Computed values

compound, space group, case, functional, remark, result
zinc-blende AlAs, -, "aluminum-site hafnium, net charge +1 per defect, number density 1 x 10^20/cm^3, scattering by free charge carriers excluded", PBEsol (partly with r2SCAN force constants) + T-matrix and Boltzmann transport, the same calculation in r2SCAN missed its lab check on dopants that give free carriers; the defect's scattering is probably a little low, "avg. phonon-defect scattering rate (ΔIFC only, f = 0.5 THz) 0.053 ns⁻¹; avg. phonon-defect scattering rate (ΔIFC only, f = 1 THz) 1.1 ns⁻¹; avg. phonon-defect scattering rate (ΔIFC only, f = 1.5 THz) 8.0 ns⁻¹; avg. phonon-defect scattering rate (ΔIFC only, f = 2 THz) 51 ns⁻¹; avg. phonon-defect scattering rate (ΔIFC only, f = 3 THz) 50 ns⁻¹; avg. phonon-defect scattering rate (ΔIFC only, f = 4 THz) 39 ns⁻¹"
GaInZnO4, "R3m, #160", "gallium-site beryllium, ordered host, 1×10²⁰ defects per cm³ in charge state -1, excluding free-carrier scattering", PBEsol (partly with r2SCAN force constants) + T-matrix and Boltzmann transport, "the same calculation in r2SCAN missed its lab check on dopants that give free carriers; the defect's scattering is probably a little low; the real, disordered material conducts heat much less well", "avg. phonon-defect scattering rate (ΔIFC only, f = 0.5 THz) 0.021 ns⁻¹; avg. phonon-defect scattering rate (ΔIFC only, f = 1 THz) 0.28 ns⁻¹; avg. phonon-defect scattering rate (ΔIFC only, f = 1.5 THz) 1.6 ns⁻¹; avg. phonon-defect scattering rate (ΔIFC only, f = 2 THz) 8.8 ns⁻¹; avg. phonon-defect scattering rate (ΔIFC only, f = 3 THz) 42 ns⁻¹; avg. phonon-defect scattering rate (ΔIFC only, f = 4 THz) 74 ns⁻¹"
4H-SiC, -, "silicon-site antimony, polytype 4H, site Si_h, q = +1, N_def = 1E20 cm^-3, carrier scattering excluded", HSE06 (partly with r2SCAN force constants) + T-matrix and Boltzmann transport, "the same calculation in r2SCAN missed its lab check on dopants that give free carriers; the defect's scattering is probably a little low; from a small supercell, whose images affect the defect strongly", "avg. phonon-defect scattering rate (ΔIFC only, f = 2 THz) 0.012 ns⁻¹; avg. phonon-defect scattering rate (ΔIFC only, f = 3 THz) 0.080 ns⁻¹; avg. phonon-defect scattering rate (ΔIFC only, f = 4 THz) 0.34 ns⁻¹; avg. phonon-defect scattering rate (ΔIFC only, f = 6 THz) 3.2 ns⁻¹; avg. phonon-defect scattering rate (ΔIFC only, f = 8 THz) 28 ns⁻¹; avg. phonon-defect scattering rate (ΔIFC only, f = 12 THz) 18 ns⁻¹"
zinc-blende InP, "F-43m, #216", "indium-site lead, net charge +1 per defect, number density 1 x 10^20/cm^3, scattering by free charge carriers excluded", HSE06 (partly with r2SCAN force constants) + T-matrix and Boltzmann transport, the same calculation in r2SCAN missed its lab check on dopants that give free carriers; the defect's scattering is probably a little low, "avg. phonon-defect scattering rate (ΔIFC only, f = 0.5 THz) 0.0019 ns⁻¹; avg. phonon-defect scattering rate (ΔIFC only, f = 1 THz) 0.044 ns⁻¹; avg. phonon-defect scattering rate (ΔIFC only, f = 1.5 THz) 0.56 ns⁻¹; avg. phonon-defect scattering rate (ΔIFC only, f = 2 THz) 8.4 ns⁻¹; avg. phonon-defect scattering rate (ΔIFC only, f = 3 THz) 4.9 ns⁻¹"
monoclinic Ga2O3, -, "gallium-site gold, octahedral Ga site, +2 charge state, free-carrier scattering neglected, defect concentration 1×10²⁰ cm⁻³", HSE06 (partly with r2SCAN force constants) + T-matrix and Boltzmann transport, the same calculation in r2SCAN missed its lab check on dopants that give free carriers; the defect's scattering is probably a little low, "avg. phonon-defect scattering rate (ΔIFC only, f = 1.5 THz) 1.1 ns⁻¹; avg. phonon-defect scattering rate (ΔIFC only, f = 2 THz) 5.8 ns⁻¹; avg. phonon-defect scattering rate (ΔIFC only, f = 3 THz) 28 ns⁻¹; avg. phonon-defect scattering rate (ΔIFC only, f = 4 THz) 57 ns⁻¹; avg. phonon-defect scattering rate (ΔIFC only, f = 6 THz) 75 ns⁻¹"
bixbyite In2O3, "Ia-3, #206", "oxygen-site phosphorus, 1×10²⁰ cm⁻³ defects in the +1 charge state, P displaced from the lattice site on relaxation, without phonon–carrier scattering", r2SCAN + T-matrix and Boltzmann transport, this method missed its lab check on dopants that give free carriers; the defect's scattering is probably a little low, "avg. phonon-defect scattering rate (ΔIFC only, f = 0.5 THz) 0.14 ns⁻¹; avg. phonon-defect scattering rate (ΔIFC only, f = 1 THz) 2.4 ns⁻¹; avg. phonon-defect scattering rate (ΔIFC only, f = 1.5 THz) 16 ns⁻¹; avg. phonon-defect scattering rate (ΔIFC only, f = 2 THz) 64 ns⁻¹; avg. phonon-defect scattering rate (ΔIFC only, f = 3 THz) 100 ns⁻¹; avg. phonon-defect scattering rate (ΔIFC only, f = 4 THz) 92 ns⁻¹"
baddeleyite-type HfO2, -, "hafnium-site carbon, zero net charge, vacancy-interstitial-type complex with carbon off-center, concentration 1x10^20 cm^-3", PBEsol (partly with r2SCAN force constants) + T-matrix and Boltzmann transport, the same calculation in r2SCAN missed its lab check; the host's anharmonic force constants fit less well than usual, "avg. phonon-defect scattering rate (ΔIFC only, f = 1.5 THz) 16 ns⁻¹; avg. phonon-defect scattering rate (ΔIFC only, f = 2 THz) 66 ns⁻¹; avg. phonon-defect scattering rate (ΔIFC only, f = 3 THz) 120 ns⁻¹; avg. phonon-defect scattering rate (ΔIFC only, f = 4 THz) 110 ns⁻¹; avg. phonon-defect scattering rate (ΔIFC only, f = 6 THz) 130 ns⁻¹; avg. phonon-defect scattering rate (ΔIFC only, f = 8 THz) 140 ns⁻¹"
wurtzite ZnO, "P63mc, #186", "zinc-site vanadium, net charge +3 per defect, number density 1 x 10^20/cm^3, scattering by free charge carriers excluded", r2SCAN + T-matrix and Boltzmann transport, this method missed its lab check on dopants that give free carriers; the defect's scattering is probably a little low, "avg. phonon-defect scattering rate (ΔIFC only, f = 1.5 THz) 4.9 ns⁻¹; avg. phonon-defect scattering rate (ΔIFC only, f = 2 THz) 23 ns⁻¹; avg. phonon-defect scattering rate (ΔIFC only, f = 3 THz) 130 ns⁻¹; avg. phonon-defect scattering rate (ΔIFC only, f = 4 THz) 110 ns⁻¹"
zinc-blende GaAs, -, "lithium interstitial, net charge +1 per defect, number density 1 x 10^20/cm^3, scattering by free charge carriers excluded", r2SCAN + T-matrix and Boltzmann transport, this method missed its lab check on dopants that give free carriers; the defect's scattering is probably a little low, "avg. phonon-defect scattering rate (ΔIFC only, f = 0.5 THz) 0.0022 ns⁻¹; avg. phonon-defect scattering rate (ΔIFC only, f = 1 THz) 0.054 ns⁻¹; avg. phonon-defect scattering rate (ΔIFC only, f = 1.5 THz) 0.54 ns⁻¹; avg. phonon-defect scattering rate (ΔIFC only, f = 2 THz) 7.0 ns⁻¹; avg. phonon-defect scattering rate (ΔIFC only, f = 3 THz) 29 ns⁻¹; avg. phonon-defect scattering rate (ΔIFC only, f = 4 THz) 4.9 ns⁻¹"
periclase (MgO), -, "magnesium-site cobalt, net charge +1 per defect, number density 1 x 10^20/cm^3, scattering by free charge carriers excluded", HSE06 (partly with r2SCAN force constants) + T-matrix and Boltzmann transport, the same calculation in r2SCAN missed its lab check on dopants that give free carriers; the defect's scattering is probably a little low, "avg. phonon-defect scattering rate (ΔIFC only, f = 2 THz) 0.020 ns⁻¹; avg. phonon-defect scattering rate (ΔIFC only, f = 3 THz) 0.13 ns⁻¹; avg. phonon-defect scattering rate (ΔIFC only, f = 4 THz) 0.65 ns⁻¹; avg. phonon-defect scattering rate (ΔIFC only, f = 6 THz) 12 ns⁻¹; avg. phonon-defect scattering rate (ΔIFC only, f = 8 THz) 65 ns⁻¹; avg. phonon-defect scattering rate (ΔIFC only, f = 12 THz) 84 ns⁻¹"
rutile GeO2, -, "germanium-site aluminum, net charge -1 per defect, number density 1 x 10^20/cm^3, scattering by free charge carriers excluded", r2SCAN + T-matrix and Boltzmann transport, this method missed its lab check on dopants that give free carriers; the defect's scattering is probably a little low, "avg. phonon-defect scattering rate (ΔIFC only, f = 1.5 THz) 0.029 ns⁻¹; avg. phonon-defect scattering rate (ΔIFC only, f = 2 THz) 0.081 ns⁻¹; avg. phonon-defect scattering rate (ΔIFC only, f = 3 THz) 0.49 ns⁻¹; avg. phonon-defect scattering rate (ΔIFC only, f = 4 THz) 2.4 ns⁻¹; avg. phonon-defect scattering rate (ΔIFC only, f = 6 THz) 13 ns⁻¹; avg. phonon-defect scattering rate (ΔIFC only, f = 8 THz) 20 ns⁻¹"
diamond-cubic Ge, Fd-3m, "interstitial Cu, charge +1, no free-carrier scattering, 1e20 defects/cm³", r2SCAN + T-matrix and Boltzmann transport, "this method missed its lab check on dopants that give free carriers; rough, as an atom is too loosely held to be harmonic", "avg. phonon-defect scattering rate (ΔIFC only, f = 0.5 THz) 0.0052 ns⁻¹; avg. phonon-defect scattering rate (ΔIFC only, f = 1 THz) 0.10 ns⁻¹; avg. phonon-defect scattering rate (ΔIFC only, f = 1.5 THz) 1.0 ns⁻¹; avg. phonon-defect scattering rate (ΔIFC only, f = 2 THz) 20 ns⁻¹; avg. phonon-defect scattering rate (ΔIFC only, f = 3 THz) 36 ns⁻¹; avg. phonon-defect scattering rate (ΔIFC only, f = 4 THz) 26 ns⁻¹"